Compound & Symmetry & Case & Theory & Average strain perpendicular to the loading direction [%] \\
\hline
CGe$_6$Sn & P3m1, no. 156 & ε_[0001] = +3%, uniaxial & r2SCAN & -0.368 \\
NbO$_6$RuSr$_2$ & P4/mmm, no. 123 & ε_[110] = +1%, uniaxial & PBE & -0.300 \\
tetragonal Bi$_2$Pd & - & ε_[110] = -1.2%, uniaxial & PBE+D3(BJ) & 0.474 \\
Al$_3$C$_6$Zr$_4$ & P6$_3$/mmc, no. 194 & ε_[0001] = +3%, uniaxial & r2SCAN & -0.477 \\
Ba$_3$In$_2$O$_6$ & I4/mmm, no. 139 & ε_[001] = -1.2%, uniaxial & PBEsol & 0.306 \\
HfZr3O8 & P-4m2 & -1% uniaxial strain along [001] & PBE & 0.098 \\
HZO & I4$_1$/a, no. 88 & ε_[001] = -1%, uniaxial & PBE & 0.100 \\
BaO$_6$Ru$_2$Sr & P4/mmm, no. 123 & ε_[110] = +2%, uniaxial & PBE & -0.534 \\
CaS$_8$Ti$_4$ & R$\bar{3}$m, no. 166 & ε_[11$\bar{2}$0] = -2%, uniaxial & PBE & 0.485 \\
TiO2 & P3221 & -0.8% uniaxial strain along [1-100] & r2SCAN & 0.299 \\
As$_2$GaIn$_2$Sb & P3m1, no. 156 & ε_[0001] = +0.8%, uniaxial & PBEsol & -0.201 \\
H$_2$Mg$_4$O$_5$ & P$\bar{3}$m1, no. 164 & ε_[1$\bar{1}$00] = +1%, uniaxial & PBE+D3(BJ) & -0.188 \\